DFT results

With HSE06, we obtain for boron replacing gallium neighboring calcium replacing gallium in wurtzite GaN (in its lowest form at each charge) (remark: it may have changed its form; not checked against measurements) a ΔE_form (-2% biaxial strain, (001) plane, q = -1, EF at VBM) of -52 meV.